[optB88-vdW//rev-vdW-DF2] the reaction CHCHCHCHC* → CHCHCHC* + CH* on Ru(0001) (remark: not checked against measurements): reaction energy (each species adsorbed separately) = -0.11 eV
[rev-vdW-DF2] conversion of surface-bound Al(CH₃)₂ and MoF₆ into surface-bound Al(CH₃)₂F and MoF₅ on Mo(110) (remark: this method puts whole depositions too far uphill; an adsorbed state has a lower form, perhaps behind a barrier; a pose with a barely broken bond is lower): reaction energy (each species adsorbed separately) = -2.28 eV
[rev-vdW-DF2//r2SCAN+rVV10] methylated amorphous SiO2 (a model of SiOCH), with 2.8 Si-CH3 and 1.4 OH per nm², reaction O-H* + CoCp2 → O-Co(C5H5)* + CpH (CoCp2 = bis(cyclopentadienyl)cobalt) at a full inhibitor layer of acetic acid (bound by AcOH + OH* → C2H3O2* + H2O; 0.7 per nm²), 1.45 nm² cell (remark: not checked against measurements; one patch of a glass that a learned potential made; the slab may have a lower form): reaction energy (from the separated reactants to the adsorbed products) = 0.38 eV, reaction energy (from the separated reactants to the separated products) = 1.56 eV